Simulation summary

bare rutile TiO2(110), ordered monolayer of the thiol C8H18S (R-SH → RS* + H*, R = octyl, H* on a surface anion); BEEF-vdW on rev-vdW-DF2 geometries (remark: not checked against measurements; sensitive to the slab's thickness; a small difference, which magnifies errors; at one density or more, not every molecule is bonded to the surface; at one density or more, protons moved, so the layer isn't quite the equation's product); reaction energy ΔE_r per molecule inserted into the monolayer (from 3.49 to 5.23 molecules/nm², negative if downhill) -0.6 eV
Mo(110) (clean surface), inhibitor layer of hexanethiol (bound by HexSH → C6H13* + S* + ½ H2), supercell area of 1.54 nm²; rev-vdW-DF2//r2SCAN+rVV10 (remark: r2SCAN+rVV10 missed its lab check on layers' densities and losses; the first product reacted further; this form may be reached only by further steps); differential adsorption reaction energy per molecule, 0 → 0.7 molecules/nm² (negative = exothermic) -4.51 eV; differential adsorption reaction energy per molecule, 0.7 → 1.3 molecules/nm² (negative = exothermic) -4.56 eV; differential adsorption reaction energy per molecule, 1.3 → 2 molecules/nm² (negative = exothermic) -3.98 eV; differential adsorption reaction energy per molecule, 2 → 2.6 molecules/nm² (negative = exothermic) -3.73 eV; differential adsorption reaction energy per molecule, 2.6 → 3.3 molecules/nm² (negative = exothermic) -2.77 eV
bare monoclinic WO3(001), ordered monolayer of the sulfonic acid C8H18O3S (R-SO3H → RSO3* + H*, R = octyl, H* on a surface anion); r2SCAN+rVV10 on rev-vdW-DF2 geometries (remark: not checked against measurements; a small difference, which magnifies errors; at one density or more, protons moved, so the layer isn't quite the equation's product); reaction energy ΔE_r per molecule inserted into the monolayer (from 1.84 to 3.69 molecules/nm², negative if downhill) -2.0 eV
amorphous Al2O3 film surface with an areal OH density of 7.2/nm², inhibitor layer of acetylacetone (enol) (bound by Hacac + OH* → C5H7O2* + H2O), supercell area of 1.11 nm²; rev-vdW-DF2//r2SCAN+rVV10 (remark: r2SCAN+rVV10 missed its lab check on layers' densities and losses; one patch of a glass that a learned potential made; the slab has a lower form); differential adsorption reaction energy per molecule, 0 → 0.9 molecules/nm² (negative = exothermic) -0.56 eV; differential adsorption reaction energy per molecule, 0.9 → 1.8 molecules/nm² (negative = exothermic) -0.52 eV; differential adsorption reaction energy per molecule, 1.8 → 2.7 molecules/nm² (negative = exothermic) 0.08 eV; differential adsorption reaction energy per molecule, 2.7 → 3.6 molecules/nm² (negative = exothermic) 0.20 eV; differential adsorption reaction energy per molecule, 3.6 → 4.5 molecules/nm² (negative = exothermic) 1.14 eV
amorphous SiO2 film surface with an areal OH density of 4.1/nm², inhibitor layer of imidazole (bound by imidazole → imidazole*), supercell area of 1.45 nm²; r2SCAN+rVV10 (remark: this method missed its lab check on layers' densities and losses; one patch of a glass that a learned potential made; the slab has a lower form; this layer may not form); differential adsorption reaction energy per molecule, 0 → 0.7 molecules/nm² (negative = exothermic) -1.29 eV; differential adsorption reaction energy per molecule, 0.7 → 1.4 molecules/nm² (negative = exothermic) -0.93 eV; differential adsorption reaction energy per molecule, 1.4 → 2.1 molecules/nm² (negative = exothermic) -0.99 eV; differential adsorption reaction energy per molecule, 2.1 → 2.8 molecules/nm² (negative = exothermic) -1.08 eV; differential adsorption reaction energy per molecule, 2.8 → 3.4 molecules/nm² (negative = exothermic) -0.94 eV; differential adsorption reaction energy per molecule, 3.4 → 4.1 molecules/nm² (negative = exothermic) -0.90 eV
Ru(0001) (clean surface), inhibitor layer of hexafluoroacetylacetone (enol) (bound by Hhfac → C5HO2F6* + ½ H2), supercell area of 1.57 nm²; rev-vdW-DF2//r2SCAN+rVV10 (remark: r2SCAN+rVV10 missed its lab check on layers' densities and losses); differential adsorption reaction energy per molecule, 0 → 0.6 molecules/nm² (negative = exothermic) -2.00 eV; differential adsorption reaction energy per molecule, 0.6 → 1.3 molecules/nm² (negative = exothermic) -2.08 eV; differential adsorption reaction energy per molecule, 1.3 → 1.9 molecules/nm² (negative = exothermic) -1.81 eV; differential adsorption reaction energy per molecule, 1.9 → 2.5 molecules/nm² (negative = exothermic) -0.73 eV; differential adsorption reaction energy per molecule, 2.5 → 3.2 molecules/nm² (negative = exothermic) 1.12 eV
bare monoclinic HfO2(-111), ordered monolayer of the phosphonic acid C8H19O3P (R-PO(OH)2 → RPO3H* + H*, R = octyl, H* on a surface anion); rev-vdW-DF2 (remark: not checked against measurements; a small difference, which magnifies errors; at one density or more, a proton has passed between the heads, so the equation gives their average form; at one density or more, protons moved, so the layer isn't quite the equation's product); reaction energy ΔE_r per molecule inserted into the monolayer (from 2.29 to 4.58 molecules/nm², negative if downhill) -2.3 eV
adsorbate-free Cu(111) surface, ordered monolayer of the carboxylic acid C12H24O2 (R-COOH → RCOO* + ½ H2, R = undecyl); optB88-vdW on rev-vdW-DF2 geometries (remark: not checked against measurements; a small difference, which magnifies errors); reaction energy ΔE_r per molecule inserted into the monolayer (from 3.64 to 4.55 molecules/nm², negative if downhill) -2.3 eV; reaction energy ΔE_r per molecule inserted into the monolayer (from 4.55 to 5.21 molecules/nm², negative if downhill) -1.9 eV
bare W(110), inhibitor layer of butanal (bound by butanal → C4H7O* + ½ H2), 1.48 nm² cell; RPBE//r2SCAN+rVV10 (remark: r2SCAN+rVV10 missed its lab check on layers' densities and losses); differential adsorption reaction energy per molecule, 0 → 0.7 molecules/nm² (negative = exothermic) -0.71 eV; differential adsorption reaction energy per molecule, 0.7 → 1.3 molecules/nm² (negative = exothermic) -0.74 eV; differential adsorption reaction energy per molecule, 1.3 → 2 molecules/nm² (negative = exothermic) -0.71 eV; differential adsorption reaction energy per molecule, 2 → 2.7 molecules/nm² (negative = exothermic) -0.15 eV; differential adsorption reaction energy per molecule, 2.7 → 3.4 molecules/nm² (negative = exothermic) 0.04 eV; differential adsorption reaction energy per molecule, 3.4 → 4 molecules/nm² (negative = exothermic) -0.10 eV
Si(100)-(2×1), with one Cl on each dimer atom, inhibitor layer of aniline (bound by aniline + Cl* → C6H6N* + HCl), 1.18 nm² cell; r2SCAN+rVV10 (remark: this method missed its lab check on layers' densities and losses; this layer may not form); differential adsorption reaction energy per molecule, 0 → 0.8 molecules/nm² (negative = exothermic) 0.35 eV; differential adsorption reaction energy per molecule, 0.8 → 1.7 molecules/nm² (negative = exothermic) 0.20 eV; differential adsorption reaction energy per molecule, 1.7 → 2.5 molecules/nm² (negative = exothermic) 0.15 eV; differential adsorption reaction energy per molecule, 2.5 → 3.4 molecules/nm² (negative = exothermic) -0.01 eV; differential adsorption reaction energy per molecule, 3.4 → 4.2 molecules/nm² (negative = exothermic) 1.10 eV
clean TiN(100) surface, ordered monolayer of the carboxylic acid C5H10O2 (R-COOH → RCOO* + ½ H2, R = butyl); rev-vdW-DF2 (remark: not checked against measurements; a small difference, which magnifies errors); reaction energy ΔE_r per molecule inserted into the monolayer (from 3.20 to 3.74 molecules/nm², negative if downhill) -2.4 eV; reaction energy ΔE_r per molecule inserted into the monolayer (from 3.74 to 4.48 molecules/nm², negative if downhill) -2.7 eV